Calculated properties

Ta(NH<sub>2</sub>)F<sub>2</sub> adsorbate on an ε-TaN(10-11) slab with N termination by rev-vdW-DF2 => shortest Ta-N distance (adsorbate Ta, surface N) 2.01 Å, nearest-neighbour distance from adsorbate Ta to surface Ta 2.86 Å, shortest F-Ta distance (adsorbate F, surface Ta) 2.25 Å, shortest N-Ta distance (adsorbate N, surface Ta) 2.16 Å, maximum Ta-F bond length within the adsorbate 2.08 Å, Ta-N bond length of the adsorbed species 2.16 Å